First-principles data

Compound, Symmetry, Case, Method, Remark, Result
the gas-phase reaction AlMeCl2 + HF → AlMeFCl + HCl, -, -, transition-state theory on r2SCAN-D4//PBE0-D3(BJ), not checked against measurements; the saddle lies below the separated products; the reactants first form a complex; the barrier from the reactants' complex may be much higher; at the collision or kT/h limit, "log10(k_obs/s⁻¹) under pseudo-first-order conditions, 100 Pa co-reactant, 200 °C 7.0; log10(k_obs/s⁻¹) under pseudo-first-order conditions, 100 Pa co-reactant, 300 °C 6.9; log10(k_obs/s⁻¹) under pseudo-first-order conditions, 100 Pa co-reactant, 400 °C 6.9"
zinc-blende AlAs, -, "Zn_Al, each chemical potential set to the energy per atom of the pure element", rev-vdW-DF2 with HSE06 band edges, not checked against measurements, defect formation energy E^f for a mid-gap Fermi level 0.86 eV; most stable charge state with the Fermi level at midgap -1 e
monoclinic HfO2, P21/c, "vacancy of Hf, net spin 0 μB at charge 0 and 1 μB at charge -1", DD-r2SCAN, a lower electronic state was found; the host also self-traps holes; such values missed their lab check, "vertical optical ionization energy, hole to the valence band, initial charge state 0 6.43 eV"
gas-phase dissociative ionization e⁻ + SiH3(NEt2) → SiH3 + NEt2⁺ (rearranged) + 2 e⁻, -, -, PBE0-D3(BJ)//ωB97X-D3(BJ), not checked against measurements, thermochemical threshold at 0 K 8.71 eV
NiSi, Pnma, "(111) surface, outer planes as cut: Ni/Ni/Si/Ni at depths of 0.0/0.3/1.0/1.2 Å, axes: 5.2 × 3.4 × 5.6 Å", optB88-vdW//rev-vdW-DF2, not checked against measurements, surface energy per unit area (at mid-range chemical potentials) 1.98 J m⁻²
amorphous In-Ga-Zn oxide (In:Ga:Zn = 1:2:1), -, "Ga atom (bonded to 4 O; 3.27 Å from the defect) at interstitial H (charge +1; as a hydroxyl; nearest metals Zn at 2.3 Å, Ga at 2.5 Å, In at 2.7 Å, Zn at 2.8 Å and Ga at 3.0 Å)", r2SCAN meta-GGA, "not checked against measurements; a learned potential made the glass; includes a lasting rearrangement of the glass; without the cell's charged background, about 0.2 eV higher per unit of positive charge; with the core hole its sign may differ", initial-state Ga 1s binding energy relative to the average for gallium in the defect-free film -0.13 eV; initial-state Ga 1s core-level binding energy shift relative to the same atom in the defect-free structure 0.00 eV
polar orthorhombic (Pca21) ZrO2 with Ca on 3.12% of the cation sites and compensating vacancies on 1.56% of the O sites, -, "clamped to the polar phase's (001) plane at -3% biaxial strain, in its own lowest orientation, one quasi-random Zr31CaO63 cell", DFT-LDA, not checked against measurements, short lattice constant of the pseudocubic cell 4.869 Å; bpc (apc ≤ bpc ≤ cpc) 5.058 Å; long-axis lattice parameter of the pseudocubic cell 5.280 Å
one Y atom on free-standing monolayer GaS with one S vacancy in the upper face, -, -, rev-vdW-DF2 on r2SCAN+rVV10 geometries, the same calculation in r2SCAN+rVV10 missed its lab check; may not be converged; a lower state that displaces an atom of the sheet isn't counted, "adsorption energy at the most stable site, relative to the isolated atom (positive = bound) 3.94 eV; energy relative to an adatom on the pristine sheet at its deepest site -2.19 eV"
a-In–Ga–Zn–O with cation ratio In:Ga:Zn = 2:1:3, -, "O atom (neighbours Zn at 1.94 Å (which has 4 O), In at 2.15 Å (5 O), Zn at 2.16 Å (5 O), In at 2.24 Å (5 O); 3.34 Å from the defect) at an O vacancy holding one H (charge +1; as H on metal; the missing O was bonded to 1 In and 2 Zn; nearest metals Zn at 2.0 Å, Zn at 2.2 Å, In at 2.5 Å, Zn at 3.0 Å and In at 3.1 Å)", r2SCAN ΔSCF, "not checked against measurements; a learned potential made the glass; without the cell's charged background, about 0.2 eV higher per unit of positive charge", O 1s binding energy relative to the average for oxygen in the defect-free film -0.32 eV
decomposition of surface-bound N2 to 2 surface-bound nitrogen atoms on Ru(0001) already carrying 11.8 F per nm², -, slab area 1.02 × 10⁻¹⁴ cm² per cell, harmonic transition-state theory on RPBE//rev-vdW-DF2, -, "log10 kb (s⁻¹ per site, unit coverages) at 300 °C -20.2; log10 of the reactive uptake coefficient at 300 °C, excluding site blocking by the layer -41.7"
reaction GaFBr(g) → GaF(g) + Br(g), -, -, r2SCAN-D4//ωB97X-D3(BJ), not checked against measurements, dissociation energy at 0 K 1.59 eV
"amorphous Si2N2O substrate exposing 1.7 NH2, 3.4 OH and 3.4 NH sites per square nanometer", -, "reaction O-H* + PH3 → O-PH2* + H2, surface cell area 1.18 nm², p = 10 Pa", transition-state theory on rev-vdW-DF2//r2SCAN+rVV10, this method missed its lab check on sticking probabilities; its edge-sharing tetrahedra may be unusually reactive; one patch of a glass that a learned potential made; the slab has a lower form; with estimated vibrations, log10(k/s⁻¹) from the adsorbed state at 250 °C -13.0
reaction MoCp(CO)2* → Mo(CO)2* + (Cp)* on Mo(110), -, -, RPBE//rev-vdW-DF2, a much lower path may exist; DFT didn't follow the whole path, "ETS − EIS, with the adsorbed reactant as initial state 2.12 eV"
"unpassivated, adsorbate-free Si(001) surface, 2×1", -, "reaction C2H4(g) → C2H4* (addition to dangling bonds; one C atom bonds to each site) at the two atoms of one dimer (bare Si and bare Si), slab model with a 2.36 nm² lateral cell", r2SCAN+rVV10, -, "distance between C and Si at the transition state, the shorter of two bonds the reaction forms 2.07 Å; distance between C and Si at the transition state, the longer of two bonds the reaction forms 2.86 Å; lower bound on the TS imaginary frequency 142 1/cm"
"SnO2 (tetragonal, P42/mnm) with 2.08% Ti occupancy of the Sn site (5.7×10²⁰ cm⁻³)", -, "non-SOC calculation, ordered array of neutral impurities, host at its undoped r2SCAN lattice constants", TASK on r2SCAN geometries, not checked against measurements, ratio of free-carrier concentration in the host bands to dopant concentration 0.00
gas-phase electron-impact dissociative ionization CH2FBr + e⁻ → Br⁺ + CH2F + 2e⁻, -, -, B2GP-PLYP-D3(BJ)//ωB97X-D3(BJ), this method's mean absolute error is over its lab check's limit, thermochemical threshold at 0 K 14.50 eV
one tantalum atom on an unsupported 1T-phase HfSe2 monolayer with one selenium vacancy on the upper side, -, at the energy maximum along the penetration reaction coordinate, r2SCAN+rVV10, -, height relative to the layer mid-plane (negative below) 0.01 Å; Bader charge of Ta 0.78 e; distance of closest approach between Ta and Se atoms 2.48 Å; distance of closest approach between Ta and Hf atoms 2.74 Å; E_def(sheet) 3.12 eV
the gas-phase dissociative electron attachment e⁻ + GaH → Ga + H⁻, -, -, ωB97M-V//ωB97X-D3(BJ), not checked against measurements, thermochemical threshold at 0 K 2.03 eV
gaseous B(SH), -, name: (sulfanyl)boron, ωB97M-V//ωB97X-D3(BJ), not checked against measurements, IP_vert 9.30 eV; adiabatic ionisation potential (AIP) 9.15 eV; vertical electron affinity 0.08 eV; EA_ad 0.38 eV; anion vertical detachment energy 0.50 eV
"indium zinc oxide (amorphous, 1 In per 3 Zn)", -, H on metal at interstitial H (charge -1), HSE06 on r2SCAN geometries, "such values missed their lab check, which had only other elements; a learned potential made the glass; some sites include a lasting rearrangement of the glass; most sites probably have a lower form", "site-averaged ²H NMR quadrupolar coupling magnitude C_Q (16 sites) 0.053 MHz; minimum magnitude of the ²H quadrupolar coupling constant C_Q over 16 sites 0.027 MHz; ²H nuclear quadrupole coupling constant C_Q (absolute value, maximum over 16 sites) 0.078 MHz; 1σ width of the distribution of ²H quadrupolar coupling (C_Q) magnitudes over 16 sites 0.013 MHz"
gaseous Ga(MeCp)Me, -, name: methyl(methylcyclopentadienyl)gallium, ωB97X-D3(BJ), -, ZPE 3.990 eV
"Cs–Hg pair (neutral atoms, isolated)", -, "lowest potential curve found, separated-atom asymptote set to zero", scalar-relativistic r2SCAN, not checked against measurements, V(r = 1.5 Å) 48.57 eV; V(r = 1.6 Å) 33.80 eV; V(r = 1.8 Å) 16.93 eV; V(r = 2 Å) 8.862 eV; V(r = 2.2 Å) 4.813 eV; V(r = 2.4 Å) 2.680 eV
CaMgSi2O6 glass, -, "reaction Mg-O + H2O → Mg-OH + H-O of one molecule with one Mg-O bond, at one 1.97 Å bond picked as typical, with the attacked Mg bonded to 6 O, and the leaving O to 1 Si, 1 Mg and 1 Ca at angles of 101° and 129° to the bond", transition-state theory on r2SCAN+rVV10, not checked against measurements; a learned potential made the glass; other bonds change too; the search is unsure in glasses with a metal; the attacked bond doesn't fully break; no tunnelling or back reaction, "log10 of the rate in s⁻¹, normalized per bond, at the equilibrium gas loading for 1 bar and 400 °C 2.3; log10 of the rate in s⁻¹, normalized per bond, at the equilibrium gas loading for 1 bar and 900 °C 3.5"
CdTe, F-43m, "(111) ISF, ε⊥ = −3% (tension positive), energies as enthalpies at the resulting constant normal stress", PBEsol on r2SCAN geometries, not checked against measurements, fault energy per unit area 15.9 mJ/m²
alpha-Al2O3, R-3c, "H_i-V_Al associate, charge -1, spin 1/2, about C1 symmetry, nucleus: O with 3 Al at 1.87 to 1.94 Å, with the most spin", HSE06 hybrid DFT, -, ¹⁷O principal hyperfine coupling constant (smallest in magnitude) 71.7 MHz; ¹⁷O principal hyperfine coupling constant (middle by magnitude) 72.1 MHz; principal component of A(¹⁷O) with the largest absolute value -288 MHz; core correction A1c to the ¹⁷O Fermi-contact hyperfine coupling 101 MHz
a-In–Ga–Zn–O with cation ratio In:Ga:Zn = 2:1:1, -, "Ga atom (bonded to 4 O; to 5 O without the defect; 3.24 Å from the defect) at interstitial H (charge -1; as H on metal; nearest metals In at 1.8 Å, Zn at 1.9 Å, Zn at 1.9 Å, Zn at 2.3 Å and Ga at 3.2 Å)", LAK on r2SCAN geometries, such values missed their lab check; a learned potential made the glass; usually not the lowest form at this charge, ⁷¹Ga quadrupolar coupling constant C_Q 15.1 MHz
otherwise clean AlN(10-10), -, "reaction H* + H* → H2(g) (recombinative desorption) at two bonded surface atoms (Al-H and N-H), 1.23 nm² cell", transition-state theory on RPBE//r2SCAN+rVV10, r2SCAN+rVV10 missed its lab check on barriers, "log₁₀ of the first-order rate constant for barrier crossing at 1100 °C, in s⁻¹ 6.9; log₁₀ of the first-order rate constant for barrier crossing at 1350 °C, in s⁻¹ 7.9; log₁₀ of the first-order rate constant for barrier crossing at 1600 °C, in s⁻¹ 8.6"
amorphous In-Ga-Zn oxide (In:Ga:Zn = 1:3:2), -, "Ga atom (neighbours O at 1.82, 1.83 and 1.83 Å; H at 1.69 Å; nearest metal Zn at 2.98 Å; 1.69 Å from the defect) at an O vacancy holding two H (charge +2; as one H on metal and a hydroxyl; the missing O was bonded to 2 In, 1 Ga and 1 Zn; nearest metals Ga at 1.7 Å, In at 2.2 Å, Zn at 2.6 Å, In at 2.7 Å and Ga at 3.7 Å)", r2SCAN meta-GGA, "not checked against measurements; a learned potential made the glass; without the cell's charged background, about 0.2 eV higher per unit of positive charge; with the core hole its sign may differ", initial-state Ga 1s binding energy relative to the average for gallium in the defect-free film 0.12 eV; initial-state Ga 1s core-level binding energy shift relative to the same atom in the defect-free structure 0.52 eV
zirconium-alloyed HfO2 in the tetragonal P42/nmc structure with the solute occupying 50% of cation positions and filling one by one the adjacent cation layers stacked along the a axis of the polar cell, -, "σ = 0, Hf16Zr16O64 supercell", r2SCAN+rVV10, -, calculated density 8.331 g cm⁻³; effective phonon frequency of the polar modes 167 1/cm
adsorbate-free W(110) surface, -, "ordered monolayer of the phosphonic acid C4H11O3P (R-PO(OH)2 → RPO3H* + ½ H2, R = butyl), 3.54 molecules/nm², 1 per cell", rev-vdW-DF2, this kind of calculation missed its lab check; such changes were mostly too negative, work function change upon coating -2.24 eV
Al(dmap) adsorbed on Al-terminated θ-CuAl2(001) precovered with 10.9 O per nm², -, "1.46 nm² cell, dmap: 1-dimethylamino-2-propoxide", rev-vdW-DF2, the surface itself rearranges; the layer rearranges into a lower form than its reference; the layer has a lower arrangement that the search missed; may include a further rebuilding of the surface, "nearest-neighbor distance from adsorbate Al to surface Al 2.63 Å; shortest O-Al distance (adsorbate O, surface Al) 1.93 Å; longest C-C bond length in the adsorbate 1.53 Å; adsorbate Al–O bond length 1.86 Å; adsorbate C–O bond length 1.43 Å; adsorbate Al–N bond length 2.07 Å"
a-In–Ga–Zn–O with cation ratio In:Ga:Zn = 1:1:4, -, "O atom (neighbours Ga at 1.87 Å (which has 4 O), Ga at 1.92 Å (4 O), Zn at 2.01 Å (4 O); 2.68 Å from the defect) at an O vacancy (charge +1; the missing O was bonded to 1 In, 1 Ga and 2 Zn; nearest metals Ga at 1.8 Å, Zn at 2.2 Å, In at 2.5 Å, Zn at 2.6 Å and Zn at 3.2 Å)", r2SCAN meta-GGA, not checked against measurements; a learned potential made the glass; this form is never the stable one in HSE06, ¹⁷O isotropic hyperfine coupling constant -122 MHz; principal ¹⁷O hyperfine coupling constant of smallest magnitude -110 MHz; intermediate-magnitude ¹⁷O A-tensor principal component -110 MHz; largest-magnitude ¹⁷O A-tensor principal component -147 MHz